| Formula | Space group | Case | Theory | Remark | Result |
|---|---|---|---|---|---|
| HBr adsorbed on hydroxylated m-ZrO2(001), 7.5 bridging OH nm⁻² | - | non-dissociative adsorption, θ = 0.93 nm⁻² | r²SCAN+rVV10 | at best metastable, as a reacted form is lower in r2SCAN+rVV10 | deformation energy of the surface 0.10 eV; deformation energy of the adsorbate 0.03 eV; ΔE_int of the deformed adsorbate and slab -0.54 eV; nonlocal dispersion component of E_ads -0.15 eV; change in zero-point vibrational energy on adsorption 0.05 eV; highest harmonic vibrational frequency of the adsorbate 1996 1/cm |
| amorphous-phase Ga2O3 | - | O atom (bonded to 3 Ga at 1.86 to 1.88 Å), defect-free, melt-quenched sample 6 | r2SCAN | such values missed their lab check; a learned potential made the glass | C_Q (e²qQ/h) of ¹⁷O 6.76 MHz; quadrupole asymmetry parameter η 0.30 |
| rhombohedral YOF | R-3m | Pd on Y's site | r2SCAN | this charge state isn't settled | r_min(Pd–O), charge state q = +3 1.90 Å; Pd off-site displacement, q = +3 0.30 Å |
| the reaction SiH2Cl2* → SiHCl2* + H* on Co/Si-terminated CoSi(100) precovered with 2.6 acac per nm² | - | 1.56 nm² cell, acac: acetylacetonate | rev-vdW-DF2 | this method missed its lab check on clean surfaces' barriers | reverse reaction barrier with respect to separately adsorbed products 0.93 eV |
| aqueous cleavage of the Si-O bond of Si(C2H5)(CH3)2-OSiH3 (a cluster model of a silylated oxide or low-k film) by water (helped by H3PO4) | - | 3 extra explicit H2O, [etchant] = 1 M, direct route, no adduct | ωB97M-V/C-PCM//B3LYP-D4 | this method missed its lab check | ΔG‡ at 25 °C (maximum rise in G from the reactants or any prior minimum) 110.7 kJ mol⁻¹; log10(k_Eyring/s⁻¹) per bond at 25 °C with 1 mol/L etchant -6.6 |
| monoclinic HfO2(010) between TiN(001) electrodes with 3.7 more O per nm² | - | Ti atom (bonded to 5 N at 2.02 to 2.21 Å and 1 H at 2.10 Å; bonded to the added H; in the electrode's outer plane) at H on O's site (2.0 Å into the monoclinic HfO2(010) from the electrode's outer plane) in a stack | LAK ΔSCF on r²SCAN geometries | atoms' shifts narrowly missed their lab check; one small model of the interface | Ti 2p binding energy shift with respect to the same atom without the defect -0.47 eV |
| Ni3Si | Pm-3m | vacancy-assisted Mn migration, replacing nickel, with a nickel-site vacancy as its partner | r2SCAN | not checked against measurements; an upper bound; activation energies built on it missed their lab check | migration barrier in all three dimensions 1.17 eV; highest saddle-point energy for solute jumps, relative to the most stable solute–vacancy pair 0.74 eV |
| amorphous In-Ga-Zn oxide (In:Ga:Zn = 1:4:1) | - | Ga atom (bonded to 5 O; 2.97 Å from the defect) at interstitial H (charge -1; as H on metal; nearest metals Ga at 1.7 Å, Zn at 1.8 Å, Ga at 2.8 Å, Ga at 3.0 Å and Ga at 3.1 Å) | HSE06 on r²SCAN geometries | such values missed their lab check; a learned potential made the glass; usually not the lowest form at this charge | ⁷¹Ga quadrupole coupling constant (C_Q) 15.5 MHz |
| amorphous indium gallium oxide with an atomic In:Ga ratio of 3:1 | - | O atom (bonded to 3 In and 1 Ga; 3.72 Å from the defect) at interstitial H (charge -1; as a hydroxyl; nearest metals Ga at 2.3 Å, In at 2.6 Å, In at 2.8 Å, Ga at 3.0 Å and In at 3.3 Å) | r2SCAN | such values missed their lab check; a learned potential made the glass; the structure isn't a minimum in HSE06; it may ionize in a larger cell; metals trap two of the electrons, and in HSE06 such forms are almost never as stable as charge +1; includes a lasting rearrangement of the glass | C_Q (e²qQ/h) of ¹⁷O -4.26 MHz; quadrupole asymmetry parameter η 0.31 |
| wurtzite AlN | P63mc | Ca at the Al position complexed with Sc at the Al position, charge +1, spin 1, about Cs symmetry, nucleus: Ca with 5 N at 2.18 to 2.75 Å, part of the defect, 2.22 Å from the atom with the most spin | r²SCAN on HSE06 geometries | - | C_Q(⁴³Ca) -3.21 MHz; atomic spin population (Voronoi partitioning) 0.097 electrons |
| *SiBrI2 → *SiI2 + *Br on Mo5Si3(110) (Si-terminated) | - | - | harmonic transition-state theory on rev-vdW-DF2 | this method missed its lab check on barriers; further bonds break past the saddle | base-10 logarithm of the forward reaction rate constant in s⁻¹ at 200 °C 11.6; base-10 logarithm of the forward reaction rate constant in s⁻¹ at 300 °C 11.8; base-10 logarithm of the forward reaction rate constant in s⁻¹ at 400 °C 12.0; lg(k_rev/s⁻¹) at 300 °C, site-normalised, unit coverages 5.1 |
| 4H-SiC | P63mc | B at the Si position complexed with Mg at the Si position, 4H polytype, charge -1, C1 symmetry, local vibrational mode: the 2nd highest of 3, in a phonon gap | r2SCAN | its lab check passed, but had no case like this; the ground state's spin is unsure | ν_harm 672 1/cm; harmonic vibrational frequency with the defect's ¹¹B replaced by ¹⁰B 677 1/cm |
| In-Ga-Zn oxide (amorphous, 1:3:6 metal atomic ratio) | - | O atom (bonded to 2 Ga and 1 Zn at 1.79 to 1.95 Å), defect-free, melt-quenched sample 8 | r2SCAN | such values missed their lab check; a learned potential made the glass | C_Q (e²qQ/h) of ¹⁷O 3.94 MHz; quadrupole asymmetry parameter η 0.69 |
| MgZnO2 (Pmc21) with Cl on 1.56% of the O sites (6.6×10²⁰ cm⁻³) | - | ordered alloy, periodic array of neutral dopants, site beside 2 Mg and 2 Zn, at the undoped r2SCAN lattice, site symmetry m, no spin-orbit coupling | LAK on r²SCAN geometries | the same calculation in HSE06 missed its lab check; another form is close in energy, and other methods may prefer it | Fermi energy E_F above the valence-band maximum (VBM) 3.618 eV; upward shift of the absorption onset energy 0.769 eV; optical m* for n-type carriers 0.445 m_0; unscreened Drude plasma energy 1.43 eV |
| the reaction SiBr3N(CH3)2* → SiBr2N(CH3)2* + Br* on Mo/Si-terminated tetragonal MoSi2(110) | - | - | harmonic transition-state theory on r²SCAN+rVV10//rev-vdW-DF2 | the same calculation in rev-vdW-DF2 missed its lab check on barriers; an adsorbate has partly split; further bonds break past the saddle | base-10 logarithm of the forward reaction rate constant in s⁻¹ at 200 °C 9.5; base-10 logarithm of the forward reaction rate constant in s⁻¹ at 300 °C 9.7; base-10 logarithm of the forward reaction rate constant in s⁻¹ at 400 °C 9.9 |
| amorphous indium zinc oxide with an atomic In:Zn ratio of 1:2 | - | O atom (bonded to 4 Zn; 2.81 Å from the defect) at an O vacancy (charge 0; the missing O was bonded to 3 In and 2 Zn; nearest metals Zn at 1.6 Å, In at 1.9 Å, In at 2.4 Å, Zn at 2.4 Å and In at 2.7 Å) | r2SCAN | not checked against measurements; a learned potential made the glass; includes a lasting rearrangement of the glass; with the core hole its sign may differ | initial-state O 1s core-level binding energy shift relative to the O average in the defect-free film 0.21 eV; defect-induced initial-state shift in the O 1s binding energy of the same atom 0.03 eV |
| InN (10-10) surface, otherwise clean | - | reaction SiH4(g) + NH2* → NH(SiH3)* + H2(g) (exchange with a surface group; the molecule's Si atom gives one of its own H atoms to the leaving group, and takes the surface's) at a surface In atom, H* on an N next to the site, 1.61 nm² cell | r²SCAN+rVV10 | not checked against measurements; the surface rearranged as it relaxed | E_rxn (separated products vs. separated reactants) -0.47 eV |
| β-Si3N4(0001) with 6.0 NH2 and 6.0 NH per nm² | - | band of the antisymmetric N-C stretch of CH3 bonded to N (2 modes per cell) at the reacting site after the step N-H* + Hf(NMe2)4 → N-Hf(NMe2)3* + HNMe2, 1.5 nm² cell | rev-vdW-DF2 | not checked against measurements; the product may have lower forms | infrared intensity per cell for polarization perpendicular to the surface 12 km/mol |
| reaction Ru(hfac)2(CO)2* → Ru(CF3C(O)CC(CF3)O)(hfac)(CO)2* + H* on Ru(0001) precovered with 3.8 NH per nm² | - | 1.59 nm² cell, hfac: hexafluoroacetylacetonate | rev-vdW-DF2 | this method missed its lab check on clean surfaces' barriers | reaction barrier measured from the adsorbed reactant 0.95 eV; TS energy shift, covered minus clean surface, gas-referenced 0.26 eV |
| GaAl3P4 | P-43m | Cr in an interstitial position, alloy with an ordered atomic arrangement | r²SCAN with HSE06 band edges | a lower state may be missing; less sure for a partly filled d or f shell | (0/+1) level relative to the valence band maximum 2.24 eV; (0/+1) level's depth below the conduction band minimum 0.06 eV |
| gaseous Si(NCO)2 | - | name: bis(isocyanato)silicon | binary-encounter-Bethe (BEB) theory on G0W0 levels//ωB97X-D3(BJ) | not checked against measurements | total electron-impact ionization cross section at 70 eV 11.9 Å²; total electron-impact ionization cross section at 100 eV 11.9 Å²; total electron-impact ionization cross section at 200 eV 9.92 Å²; total electron-impact ionization cross section at 500 eV 6.04 Å²; total electron-impact ionization cross section at 1000 eV 3.72 Å² |
| ZrO2 with the monoclinic P21/c structure, La acceptors on 12.5% of the cation sublattice, O-site vacancies (3.12%) providing charge compensation | - | lattice-matched to the polar phase's (001) plane under +2% biaxial strain, own minimum-energy orientation, cation disorder from a single Zr28La4O62 SQS | HSE06 on r²SCAN+rVV10 geometries | not checked against measurements; the polar phase is strongly distorted | E_HOMO − E_HOMO(polar Pca2_1 film), anion-aligned -0.05 eV; conduction-band offset relative to the polar Pca21 film (anion-aligned) -0.15 eV |
| alpha-Al2O3 | R-3c | Cr on Al's site, charge +2, spin 1/2, about C1 symmetry, nucleus: O with 1 Cr at 1.82 Å and 3 Al at 1.92 to 2.07 Å, 1.82 Å from the atom with the most spin | DD-PBE0 on HSE06 geometries | the sign means little, as η is near 1 | ¹⁷O quadrupole coupling constant 4.09 MHz |
| Ta | Im-3m | substitutional Sn impurity | r2SCAN | the same calculation in PBEsol missed its lab check | triply degenerate eigenvalue of the elastic dipole tensor (> 0 for dilatation of the crystal) 3.7 eV |
| free-standing TiO2(110) thin film (rutile, P42/mnm, 6 cation layers) | - | 2×1 cell, bare, 1 Ge_Ti per 38 Å² cell, dopants in the middle layers | r²SCAN+rVV10 | not checked against measurements | average effective coordination number of Ge 5.9; average Ge bond length 1.908 Å; average Bader charge on the germanium atoms 2.55 e; mean bond-vector change far from the dopant atoms 0.00 Å |
| zinc at the coincidence-lattice interface of rhodium (111) with the nitrogen-terminated (111) face of TiN | - | interfacial solute density of one atom per 1.00 nm², 16:13 surface cells in coincidence at 13.9°, TiN side strained by -0.4% and -0.4% | r2SCAN | not checked against measurements; an idealized interface, with no sites tried inside the TiN; the host has moments that may be an artifact | E_seg^FS, solute from a bulk substitutional site in Rh to the Rh fracture surface (negative = binding) -0.59 eV |
| pristine Mo(110) | - | one impact of a neutral 25 eV Cl atom, incident perpendicular to a 0 K slab, targeted 0.1 Å from the uppermost Mo atom, undeflected path passing 0.10 Å from a top Mo atom and 1.47 Å from one 2.1 Å below the top, depths positive below and negative above the uppermost host atom | r²SCAN molecular dynamics | one trajectory, not a mean | potential energy change ΔV at 0.7 fs along the trajectory -2.01 eV; potential energy change ΔV at 5.9 fs along the trajectory -3.07 eV; potential energy change ΔV at 11 fs along the trajectory -3.60 eV; potential energy change ΔV at 16.2 fs along the trajectory 5.56 eV; potential energy change ΔV at 20.4 fs along the trajectory 18.48 eV; potential energy change ΔV at 28.6 fs along the trajectory -1.56 eV |
| alpha-quartz GeO2 | P3121 | N at the O position complexed with P at the Ge position, charge 0, C1 symmetry, local vibrational mode: the 5th highest of 7, in a phonon gap | r2SCAN | its lab check passed, but had no case like this | ν_harm 428 1/cm; harmonic vibrational frequency with the defect's ¹⁴N replaced by ¹⁵N 426 1/cm; ¹⁸O-labelled mode wavenumber in the harmonic approximation (label replacing one ¹⁶O at 1.58 Å from the P of the defect) 419 1/cm |
| amorphous gallium zinc oxide with an atomic Ga:Zn ratio of 1:5 | - | defect-free, melt-quenched sample 6 | LAK ΔSCF on r²SCAN geometries | such values missed their lab check; a learned potential made the glass | average O 1s − Ga 2p core-level binding energy difference minus that of crystalline β-Ga2O3 -0.20 eV; mean O 1s − Zn 2p core-level binding energy difference minus that of crystalline ZnO -0.40 eV |
| pristine anatase TiO2(101) | - | N atom (bonded to 3 H, and to Ti of the surface) of intact adsorbed NH3, surface coverage 0.86 nm⁻² | PBEsol ΔSCF on r²SCAN+rVV10 geometries | not checked against measurements | XPS chemical shift of N 1s vs. N bonded to 3 H in NH3(g) 0.25 eV |
| P at the coincidence interface of Mo(110) with N-terminated WC-type TaN(0001) | - | one solute atom per 1.05 nm², matched at 15:14 surface cells, rotated by 0.4°, TaN strained by 1.4% and -0.7% | RPBE | not checked against measurements; an idealized interface, with no sites tried inside the TaN | segregation energy at the most stable site, relative to a substitutional site in bulk Mo (negative = favorable segregation) -0.55 eV |
| subsurface interstitial O under the Ni/Si-terminated NiSi(010) surface | - | axes b < a < c, the most weakly bound atom of an adsorbed layer of 10.4 O atoms/nm² (6 per cell), with the others left on the surface, most stable site up to 2.15 Å deep | BEEF-vdW on rescaled rev-vdW-DF2 geometries | the same calculation in rev-vdW-DF2 missed its lab check on pure metals; a whole plane shifted sideways, so it may depend on the slab's size; metastable, as a structure with another adatom moved lies lower | energy relative to adsorbed O 1.36 eV |